First-principles data

4H-SiC (space group P63mc), Be on Si's site next to Mg on Si's site, on the quasi-cubic site of Si and the quasi-cubic site of Si, net spin 0 μB at charge -2 and 1 μB at charge -3, in a metastable form at charge -3 by r2SCAN meta-GGA (remark: the spin is unsure; the pair isn't bound at some charges; such values missed their lab check) -> emission width at 0 K (electron capture at charge -2) 0.37 eV, emission width at 0 K (hole capture at charge -3) 0.30 eV
monoclinic HfO2, V_{O}-V_{O}, O sites: CN = 4 to Hf, d_avg = 2.20 Å, and CN = 4 to Hf, d_avg = 2.20 Å, M = 1 μB (q = -1), 0 μB (q = -2) by DD-r2SCAN (remark: the spin is unsure; a lower electronic state was found; the host also self-traps holes; such values missed their lab check) -> emission width at 0 K (hole capture at charge -2) 0.44 eV
zinc-blende GaAs, V_{Ga}-H_{i}, net magnetization 1 μB (q = -1), 0 μB (q = -2) by DD-r2SCAN (remark: such values missed their lab check) -> emission width at 0 K (electron capture at charge -1) 0.12 eV, emission width at 0 K (hole capture at charge -2) 0.09 eV
diamond cubic Si (space group Fd-3m), Ge_{Si}-N_{i}, net magnetization 0 μB (q = +1), 1 μB (q = 0) by DD-r2SCAN (remark: such values missed their lab check) -> emission width at 0 K (hole capture at charge 0) 0.12 eV